Computed values

formula	space group	case	theory	remark	heat of formation [eV atom⁻¹]
Pt3Rh3Mg4In2	P4/mmm	1 + 1 superlattice	r²SCAN+D3(BJ)-ATM	-	-0.69
BaSrCoGe	Pm	1 + 1 superlattice	r2SCAN	-	-0.17
wolframite-type InVO4	-	-	r2SCAN	-	-2.26
HfFe2Al	Fm-3m	-	PBEsol	-	-0.42
MoCo4Pt	F-43m	-	AM05	doubtful: it includes the strain energy of another functional's geometry	-0.02
Pt2SnGeO2	Pc	2 + 2 superlattice	MACE-MPA-0 (machine-learned potential)	-	-0.72
Ba2La4FeCo	R3m	2 + 2 superlattice	r2SCAN	-	0.20
MgPtAl	P6_3/mmc	-	PET-OMat-S (machine-learned potential)	-	-0.80